Calculated properties

Crystal	Space group	Theory	Magnetic moment per atom [μ_B/atom]
rhombohedral intermetallic Nb2Co3Ga2	R3m	r2SCAN	0.00